Calculated properties

Q: What does r2SCAN+rVV10 give for a film of tetragonal MoO₂(100) on hexagonal BN(0001)?
A: The shortest interatomic distance across the interface is 2.91 Å and the interface dipole Δ is 0.457 eV.

Q: What does r2SCAN+rVV10 give for a film of cubic Si(111) on cubic BAs(110)?
A: The shortest interatomic distance across the interface is 2.05 Å.

Q: What does r2SCAN+rVV10 give for a film of TaN(101̄0) [P6̄m2] on monoclinic ZrO₂(110)?
A: The shortest interatomic distance across the interface is 1.93 Å and the interface dipole Δ is 2.12 eV.

Q: What does r2SCAN+rVV10 give for a film of rhombohedral Ni₃Se₂(101̄1) on rhombohedral CuAlO₂(011̄2)?
A: The shortest interatomic distance across the interface is 2.16 Å and the interface dipole Δ is 0.390 eV.

Q: What does r2SCAN+rVV10 give for a film of trigonal Ta₂C(0001) on cubic BeS(110)?
A: The shortest interatomic distance across the interface is 2.45 Å and the interface dipole Δ is 0.803 eV.

Q: What does r2SCAN+rVV10 give for a film of hcp Lu(0001) on fluorite CaF₂(111)?
A: The shortest interatomic distance across the interface is 2.13 Å and the interface dipole Δ is 1.70 eV.

Q: What does r2SCAN+rVV10 give for Fm-3m Co(110) on Fd-3m C(110), fit 3?
A: The shortest interatomic distance across the interface is 2.06 Å.

Task: estimate the r2SCAN+rVV10 result for a film of cubic BaNbO₃(110) on rhombohedral BaGeF₆(011̄2).
Answer: shortest interatomic distance across the interface 2.28 Å and interface dipole Δ 0.197 eV

Task: estimate the r2SCAN+rVV10 result for a film of tetragonal CuAl₂(110) on α-BiTaO₄(010).
Answer: shortest interatomic distance across the interface 1.80 Å and interface dipole Δ 1.24 eV

Task: estimate the r2SCAN+rVV10 result for a film of rock-salt NdTe(100) on SiC(110) [F4̄3m].
Answer: shortest interatomic distance across the interface 2.47 Å and interface dipole Δ -2.24 eV

Task: estimate the r2SCAN+rVV10 result for a film of hexagonal Zn(0001) on cubic SrO(100).
Answer: shortest interatomic distance across the interface 2.03 Å and interface dipole Δ 2.10 eV

Q: What does r2SCAN+rVV10 give for Pmmn Cu3Al(001) on P-3m1 MgBr2(0001), fit 2?
A: The shortest interatomic distance across the interface is 3.21 Å and the interface dipole Δ is 0.593 eV.